Calculated properties

According to r²SCAN+D3(BJ), Bi3Au (space group #123) has a theoretical band gap of 0.0 eV.